Task: estimate the DFT (LDA) result for tin at the indium position (Sn(In)) in InCd₂LiTe₄ (space group I4̄2m) (substituted fraction x = 1/4) (remark: doubtful).
Answer: cell spin magnetic moment 0.002 μ_B and largest local magnetic moment (spin contribution) 0.000 μ_B

Q: What does DFT-r2SCAN give for Rh₂YCeP₂ (space group Pc)?
A: The average bond length from Y to its 12 closest atoms is 3.066 Å and the average bond length from Ce to its 12 closest atoms is 3.071 Å.

Task: estimate the DFT-HSE06 result for the (11-20) surface of AuCoS2 (space group P63/mmc) (5.0 Å film).
Answer: computed minimum vertical band gap 0.763 eV

Task: estimate the DFT-PBEsol result for the (001) surface of Nb6Mo5Mn (space group Immm) (6.7 Å film).
Answer: surface energy 2.99 J/m^2

Q: What does OFR2 give for a V₂ZnO₆(110) slab (space group Amm2) (film 7.4 angstroms in thickness)?
A: The CBM depth below vacuum is 5.37 eV.

Task: estimate the N12 result for a neutral sulfur-site vacancy (V(S)) (site 2 of 5) in a sheet of Sn₄GeS₅Se₅ (30 atoms/cell) (remark: doubtful).
Answer: CBM depth below vacuum 5.04 eV

Q: What does PET-OMat-S (machine-learned potential) give for a CoMgO₃(101̄1) slab (space group R3̄) (film 8.1 angstroms in thickness)?
A: The surface energy is 1.38 J/m^2.

Task: estimate the DFT-r2SCAN result for Al₂CuNi (space group Fm3̄m).
Answer: lattice parameter along the a axis 5.810 Å

Q: What does MS-B86bl give for neutral antisite niobium on the ruthenium sublattice (Nb(Ru)) in InRuNb₆ (space group Pm3̄) (32-atom cell, μ_i = μ_i(pure element)) (remark: doubtful: it includes the strain energy of another functional's geometry)?
A: The E_form is 0.76 eV.

Task: estimate the DD-RSH-CAM result for molybdenum at the tin position (Mo(Sn)) in pyrite-type SnO₂ (space group Pa3̄) (x_Mo = 6.25%).
Answer: computed E_gap (HOMO-LUMO) 2.006 eV, cell spin magnetic moment 1.999 μ_B and largest local magnetic moment (spin contribution) 1.772 μ_B

Q: What does rSCAN give for Sc substituting for Zr in ZrGaAl2 (space group P4/mmm) (1 in 8) (remark: doubtful: it includes the strain energy of another functional's geometry)?
A: The substitutional energy is -0.13 eV.

Task: estimate the DFT-r2SCAN result for the (10-11) surface of FeCo2Ni2 (space group R-3m) (8.5 Å film).
Answer: avg. NN distance r_NN 2.417 Å, slab thickness between the outermost nuclei 7.825 Å and shortest nearest-neighbor distance 2.378 Å